crystal	system	method	remark	result
thermal TiSi2 ALD (first pulse: TiI4, second pulse: SiH3Cl, substrate: Si-terminated TiSi2(111), Strukturbericht C54)	doses: 10 Pa for 2 s then 100 Pa for 10 s, with 5 s purges	a mean-field microkinetic model on RPBE//rev-vdW-DF2 (worse than guessing on published processes)	this model missed its lab check; some by-products' volatility is assumed; saturation is unsure, as dense layers rebuild the surface; no growth of TiSi2; that may be false, as this functional puts deposition too far uphill; not yet steady	net number of Si atoms deposited per unit area per cycle at 400 °C 0.011 atoms/nm²; net number of Ti atoms deposited per unit area per cycle at 400 °C 0.0055 atoms/nm²
TaSi2-on-TaSi2(10-12) thermal ALD (Si-terminated starting surface, Ta(CH3)3Cl2 pulse then SiH2I2 pulse)	doses: 10 Pa for 2 s then 100 Pa for 10 s, with 5 s purges	a mean-field microkinetic model on r²SCAN+rVV10//rev-vdW-DF2 (worse than guessing on published processes)	this model missed its lab check; the model has no sink for the precursor's carbon, so any that stays limits growth; some by-products' volatility is assumed; saturation is unsure, as dense layers rebuild the surface; self-limited growth, with solid SiC favoured	net number of Si atoms deposited per unit area per cycle at 300 °C 0.42 atoms/nm²; net number of Ta atoms deposited per unit area per cycle at 300 °C 0.21 atoms/nm²; net number of Si atoms deposited per unit area per cycle at 400 °C 0.57 atoms/nm²; net number of Ta atoms deposited per unit area per cycle at 400 °C 0.28 atoms/nm²
thermal ALD of WSi2 on Si-terminated tetragonal WSi2(112) from WO2Cl2, then SiH3N(CH3)2	doses: 10 Pa for 2 s then 100 Pa for 10 s, with 5 s purges	a mean-field microkinetic model on optB88-vdW//rev-vdW-DF2 (worse than guessing on published processes)	this model missed its lab check; some by-products' volatility is assumed; saturation is unsure, as dense layers rebuild the surface; no growth of WSi2, with solid SiO2 favoured; that may be false, as this functional puts deposition too far uphill; not yet steady	net number of Si atoms deposited per unit area per cycle at 100 °C -0.012 atoms/nm²; net number of W atoms deposited per unit area per cycle at 100 °C 0.035 atoms/nm²; net number of Si atoms deposited per unit area per cycle at 200 °C 0.036 atoms/nm²; net number of W atoms deposited per unit area per cycle at 200 °C 0.00 atoms/nm²
thermal ALD of TiSi on Si-terminated TiSi(210) (axes b < c < a) from TiBr4, then SiH4, then H2	doses: 10 Pa for 2 s then 100 Pa for 10 s then 100 Pa for 10 s, with 5 s purges	a mean-field microkinetic model on optB88-vdW//rev-vdW-DF2 (worse than guessing on published processes)	this model missed its lab check; some by-products' volatility is assumed; no growth of TiSi; that may be false, as this functional puts deposition too far uphill	net number of Si atoms deposited per unit area per cycle at 400 °C 0.044 atoms/nm²; net number of Ti atoms deposited per unit area per cycle at 400 °C 0.022 atoms/nm²